First-principles data

* scandium monosilicide (Cmcm, no. 63), antisite disorder, degree of long-range order η = 0.75, 1 for perfect order, 0 for a random alloy: PBEsol (remark: the lattice partly rebuilt itself on relaxing; a cell changed shape, which a film might not allow; not fully relaxed) N(E_F) 0.65 states/(eV atom), per-atom energy increase over the pristine crystal 0.284 eV/atom
* ruthenium (P6_3/mmc, no. 194), Mn-O pair (Mn on Ru's site and interstitial O), 96-site supercell, pair distance 1.77 Å, no shared host neighbors, O coordinated to 3 Ru: PBEsol on rescaled r2SCAN geometries (remark: not checked against measurements; the functionals find different magnetic states) binding energy E_b (positive values indicate an attractive interaction) 1.081 eV
* amorphous CaMgSi2O6 network, reaction Ca-O + H2 → Ca-H + H-O of one molecule with one Ca-O bond, one representative 2.47 Å Ca–O bond, attacked Ca bonded to 5 O, leaving O bonded to 1 Si, 2 Mg and 1 Ca at 92°, 97° and 117° to the bond: r2SCAN+rVV10 (remark: this method missed its lab check on reaction energies; a learned potential made the glass; other bonds change too; the search is unsure in glasses with a metal; includes a lasting rearrangement of the glass) reaction free energy ΔG (T = 25 °C, p = 1 bar for each gas) 2.78 eV, reaction free energy ΔG (T = 400 °C, p = 1 bar for each gas) 3.26 eV, reaction free energy ΔG (T = 900 °C, p = 1 bar for each gas) 3.91 eV
* OH-terminated α-cristobalite SiO2(101) with 4.9 single Si-OH groups per nm², band of the O-H stretch of OH bonded to Hf (the highest in wavenumber of 3 such; one mode per cell) at the reacting site after the step O-Hf(C5H5)(OH)2* + H2O → O-Hf(OH)3* + CpH (earlier: HfCp(NMe2)3 binds at O-H and loses NMe2 as HNMe2, then H2O replaces the grafted group's NMe2 with OH, releasing HNMe2 (twice)), slab model with a cell area of 1.6 nm²: PBEsol (remark: not checked against measurements; the product may have lower forms) out-of-plane IR intensity per cell 54 km/mol
* RuAl (CsCl prototype) with Ru replaced by Ti at the Σ5 [001](210) STGB, solute coverage 0.84 atoms/nm²: LAK + Landauer transport (remark: the same calculation in r2SCAN missed its lab check on pure metals' clean boundaries; may not be converged) additional specific resistance due to the solute 0.38 fΩ m², specific resistance 2.32 fΩ m², average probability of electron reflection 75.5 %, G/A (Landauer) 0.3249 ×10¹⁵ S/m²
* added chlorine atom in amorphous Al60Ti40, in one cell, at the highest saddle of the easiest endless path, with nearby atoms Al 2.24, Ti 2.35, Ti 2.42 Å away: r²SCAN (remark: a learned potential made the glass; no mode is imaginary here, as the unstable one also moves the host) lowest of the three Cl vibrational frequencies with host atoms fixed 108 1/cm, intermediate of the three vibrational eigenfrequencies of the Cl atom in a static host 234 1/cm, ω_max of the three Cl vibrational modes in the frozen-host approximation 314 1/cm
* In-Ga-O in the amorphous phase (In:Ga at. ratio 1:1), O atom (bonded to 3 In and 1 Ga; to 1 In and 2 Ga without the defect; 2.32 Å from the defect) at an O vacancy (charge +2; the missing O was bonded to 1 In and 2 Ga; nearest metals Ga at 2.1 Å, In at 2.3 Å, Ga at 2.4 Å, Ga at 3.0 Å and In at 3.5 Å): r²SCAN (remark: such values missed their lab check; a learned potential made the glass) nuclear quadrupole coupling constant C_Q of ¹⁷O 3.70 MHz, quadrupole asymmetry parameter η 0.78
* amorphous La2Si2O7, reaction La-O + CH3OH → La-OCH3 + H-O of one molecule with one La-O bond, at one 2.36 Å bond picked for a low transition state, with the attacked La bonded to 6 O, and the leaving O to 1 Si and 2 La at angles of 101° and 165° to the bond: r2SCAN+rVV10 (remark: a learned potential made the glass; other bonds change too) zero-point contribution to the precursor-state energy (referenced to the gas-phase molecule and pristine glass) 0.08 eV, ZPE correction to the TS energy (relative to the gas-phase molecule and the empty glass) 0.02 eV, zero-point vibrational energy correction to the reaction energy (isolated molecule and bare glass as reactants) 0.07 eV
* reconstructed adsorbate-free β-Ga2O3(010), recoil ejection of Ga from the surface, Ga recoil perpendicular to and away from the surface, site 0.29 Å below the outermost atom, 4 Ga–O surface bonds, cell area 1.37 nm², 0 K: r2SCAN molecular dynamics (remark: not checked against measurements) estimated outward kinetic energy of the ejected Ga atom after a recoil of 15.96 eV 2.25 eV
* an O vacancy in amorphous In-Ga-Zn oxide (In:Ga:Zn = 2:1:1), 171-atom sample no. 2: DD-PBE0 (remark: a learned potential made the glass; not checked against measurements) +2/0 transition level depth below the conduction band edge, from the global-minimum site of each charge state -0.11 eV
* Si2Cl6(ad) → 2 SiCl3(ad) on Si-terminated NiSi2(111), precovered with 15.6 Si per nm², periodic surface cell of 1.15 square nanometres: harmonic transition-state theory on RPBE//rev-vdW-DF2 (remark: a lower path, on which other bonds change too, may exist; only an estimate, as no saddle converged; may be too fast, as any rise to the separated fragments isn't counted; further bonds break past the saddle; the reactant is unbound in this method, so this means little) log10 of the forward rate constant in s⁻¹ at 200 °C -16.1, log10 of the forward rate constant in s⁻¹ at 300 °C -10.7, log10 of the forward rate constant in s⁻¹ at 400 °C -6.9
* one S atom on free-standing single-layer 1H-WSe2 with an opposite-face Se divacancy of minimal separation: r2SCAN+rVV10 (remark: barely checked against measurements) E_ads at the preferred site (vs. isolated atom, > 0 if bound) 5.96 eV, lowest-energy-site energy relative to adsorption on the pristine layer -4.34 eV
* aqueous cleavage of the Si-Si bond of SiH(OSiH3)2-SiH3 (a cluster model of silicon's native oxide) by acid hydrolysis with H3O⁺, direct mechanism with no adduct intermediate, 3 additional explicit waters, etchant concentration 1 mol/L: ωB97M-V/SMD//B3LYP-D4 (remark: this method missed its lab check; probably too high, as the hydronium must stay beside the bond) overall free-energy barrier ΔG‡ (25 °C, largest climb from the reactants or any earlier minimum) 158.8 kJ/mol, per-bond log10 TST rate (rate in s⁻¹) for 1 M etchant at T = 25 °C -15.0, log10 k_Eyring (second order, per bond, k in L mol⁻¹ s⁻¹, dilute limit, 25 °C) -15.0
* Ga-Zn-O in the amorphous phase (Ga:Zn at. ratio 2:1), Zn atom (with a share of the trapped electrons; neighbours O at 1.95, 1.96 and 2.04 Å; nearest metal Ga at 2.33 Å; 3.9 Å from the defect) at interstitial H (charge -1; as a hydroxyl; nearest metals Zn at 2.3 Å, Ga at 2.4 Å, Zn at 2.9 Å, Ga at 2.9 Å and Ga at 3.1 Å): LAK on r2SCAN geometries (remark: such values missed their lab check; a learned potential made the glass; metals trap two of the electrons; includes a lasting rearrangement of the glass) ⁶⁷Zn quadrupolar coupling constant C_Q 21.1 MHz, quadrupole asymmetry parameter η 0.19
* otherwise adsorbate-free Ge(111)-2×2 with adatoms, reaction H* + H* → H2(g) (recombinative desorption) at an adatom and the nearest rest atom (Ge-H and Sn-H), 1.66 nm² simulation cell: r2SCAN+rVV10 (remark: this method missed its lab check on barriers) E_a 1.15 eV, reverse reaction barrier relative to the adsorbed product state 1.04 eV
* ordered Ga0.25Al0.75P (P-43m, no. 215), K_Ga defect, ordered alloy: HSE06 distance between K and its nearest neighbor P in the +1 charge state 2.87 Å, off-centre displacement of the K atom at charge +1 0.61 Å, distance between K and its nearest neighbor P in the 0 charge state 2.81 Å, off-centre displacement of the K atom at charge 0 0.61 Å, distance between K and its nearest neighbor P in the -1 charge state 2.75 Å, off-centre displacement of the K atom at charge -1 0.47 Å